Computed values

p(2×1)-O/Mo(110) (0.5 ML, threefold hollow), N atom (bonded to H and 2 C, and to Mo of the surface; donating an H bond to O) of intact adsorbed HNMe2, 0.89 nm⁻² coverage / PBEsol ΔSCF on r2SCAN+rVV10 geometries (remark: its lab check passed, but had no case like this) / N 1s core-level binding energy (CLBE, Fermi-level reference, aligned to one measured peak) 400.00 eV
bare Ir(111), surface Ir atom (bonded to 9 Ir, and to O of the adsorbate; level with the adsorbate-free surface's top heavy atom) beside intact adsorbed MeOH, coverage 0.98 per nm² / r2SCAN+rVV10 / d_min(Ir–Ir) 2.69 Å / d_max(Ir–Ir) 2.73 Å / iridium–oxygen bond distance to the adsorbate 2.23 Å
a free-standing (111) film of 5 cation layers cut from cubic (Fm-3m) ZrO2, bare, held to its symmetry / r2SCAN+rVV10 (remark: not checked against measurements; keeps its phase only while its symmetry is held) / ECoN in cation layer 1 from the surface (mean of both sides) 7.0 / ECoN in cation layer 2 from the surface (mean of both sides) 8.0 / ECoN in cation layer 3 from the surface (mean of both sides) 8.0
β-Si3N4 (0001) surface without adsorbates, surface Si atom (bonded to 3 N and H; 0.3 Å below the adsorbate-free surface's top heavy atom) beside intact adsorbed SiH4, 0.67 nm⁻² coverage / HSE06 ΔSCF on r2SCAN+rVV10 geometries (remark: its lab check passed, but had no case like this; the surface is metastable, as it has a lower form; at best metastable, as a reacted form is lower) / Si 2p3/2 binding energy (referenced to the vacuum level of the adsorbate-free surface, calibrated to one measured line) 107.00 eV / Si 2p3/2 BE shift from the substrate signal 0.19 eV
gas-phase DEA reaction CHFBrI + e⁻ → CHBrI + F⁻ / r2SCAN-D4//ωB97X-D3(BJ) (remark: not checked against measurements) / reaction threshold energy from thermochemistry at 0 K 1.11 eV
amorphous InGaZnO4 with 6.9 OH per nm², reaction O-GaEt2* + H2O → O-GaEt(OH)* + C2H6 (co-reactant's ligand exchange; following O-H* + GaEt3 → O-GaEt2* + C2H6; the grafted Ga is bonded to two O of the surface), 1.16 nm² cell / rev-vdW-DF2//r2SCAN+rVV10 (remark: r2SCAN+rVV10 missed its lab check on barriers; a lower path may exist; one patch of a glass that a learned potential made; other bonds change too) / activation energy with respect to the adsorbed reactant 1.20 eV
amorphous Al2O3, reaction Al-O + NH3 → Al-NH2 + H-O of one molecule with one Al-O bond, at one 1.91 Å bond picked as typical, with the attacked Al bonded to 5 O, and the leaving O to 4 Al at angles of 91°, 92° and 156° to the bond / r2SCAN on r2SCAN+rVV10 geometries (remark: barely checked against measurements; a learned potential made the glass; other bonds change too; probably about 0.2 eV too low, to judge by coupled cluster on molecules; the search is unsure in glasses with a metal; the attacked bond doesn't fully break) / relative TS energy ΔE_TS (w.r.t. the gas-phase reactant and guest-free glass) 2.65 eV
cubic AuAl2 (purple plague) (Fm-3m), fluorite structure, uniaxial tension along [111], all other stress components relaxed / DFT (PBEsol) (remark: not checked against measurements) / engineering tensile strain at peak stress 22.5 %
the reaction SiF3CH3* → SiF2CH3* + F* on Ni-terminated δ-Ni2Si(100) (axes b < a < c) / optB88-vdW//rev-vdW-DF2 (remark: not checked against measurements) / Δ_rE for separately adsorbed species 0.21 eV
wurtzite AlN containing 16.7 at.% scandium relative to total cations, (0001) film, biaxial strain ε = +2%, one quasi-random cation arrangement in an Al40Sc8N48 cell / r2SCAN meta-GGA (remark: the same calculation in HSE06 missed its lab check) / theoretical band gap E_g (counting any defect levels) 3.88 eV
the reaction Ti(cyclo[CCHCHCHCH])Cl3* → TiCl3* + cyclo[CCHCHCHCH]* on N/Ti-terminated TiN(100) / optB88-vdW//rev-vdW-DF2 (remark: this method puts whole depositions too far uphill) / Δ_rE for separately adsorbed species 1.64 eV
cubic InSb (indium antimonide) (F-43m), Bi substituting for Sb at an intrinsic stacking fault (ISF) on (111), in the q = 0 charge state / r2SCAN (VASP) (remark: not checked against measurements; no larger than its uncertainty) / change in the fault energy per 1% of sites (of the Sb sites, estimated for a dilute random solution) 0.0 mJ/m²